Simulation summary

Crystal  Space group  Case  Theory  Result
Rb$_{2}$V(PO$_{4}$)$_{2}$  P$\bar{1}$  element: Li  r2SCAN+U  average binding energy per Li atom in the voids 2.95 eV; average Li intercalation voltage 2.95 V; ΔV/V$_{0}$ on Li insertion 2.6 %; energy of the Li-filled structure relative to competing phases 18 meV atom⁻¹
V2Si4O13  C2  element: Li  r2SCAN+U  average binding energy per Li atom in the voids 3.08 eV; average Li intercalation voltage 3.08 V; ΔV/V$_{0}$ on Li insertion -8.4 %; inserted Li per f.u. 2; energy of the Li-filled structure relative to competing phases 77 meV atom⁻¹
lepidocrocite (iron(III) oxyhydroxide)  Cmc2$_{1}$  element: Li  r2SCAN+U  average binding energy per Li atom in the voids 1.86 eV; average Li intercalation voltage 1.86 V; ΔV/V$_{0}$ on Li insertion 3.9 %; inserted Li per f.u. 0.5; energy of the Li-filled structure relative to competing phases 54 meV atom⁻¹
beryllium vanadium oxide (BeV$_{2}$O$_{6}$)  P$\bar{1}$  element: Li  r2SCAN+U  average binding energy per Li atom in the voids 3.31 eV; average Li intercalation voltage 3.31 V; ΔV/V$_{0}$ on Li insertion -9.9 %; inserted Li per f.u. 0.5; energy of the Li-filled structure relative to competing phases 57 meV atom⁻¹
FeAsO3  R-3  element: Li  r2SCAN+U  average binding energy per Li atom in the voids 2.64 eV; average Li intercalation voltage 2.64 V; ΔV/V$_{0}$ on Li insertion 7.5 %; energy of the Li-filled structure relative to competing phases 45 meV atom⁻¹
GeV$_{2}$MoO$_{10}$  P2$_{1}$  element: Li  r2SCAN+U  average binding energy per Li atom in the voids 2.96 eV; average Li intercalation voltage 2.96 V; ΔV/V$_{0}$ on Li insertion -2.6 %; inserted Li per f.u. 1; energy of the Li-filled structure relative to competing phases 64 meV atom⁻¹
titanium vanadium molybdenum oxide (TiV$_{2}$MoO$_{10}$)  P2$_{1}$  element: Li  r2SCANh  average binding energy per Li atom in the voids 2.80 eV; average Li intercalation voltage 2.80 V; ΔV/V$_{0}$ on Li insertion -3.8 %; inserted Li per f.u. 1; calculated bandgap of the Li-filled structure 1.36 eV